First-principles data

- C (Fd$\bar{3}$m), substitutional selenium dopant, in its lowest form at each charge: DD-r²SCAN donor level (+1/0) above E$_v$ 4.10 eV, rate of change with pressure of E$_T$ − E$_V$ for the (+1/0) level 6 meV/GPa, pressure coefficient of the depth of the (+1/0) charge transition level below the conduction band edge 0 meV/GPa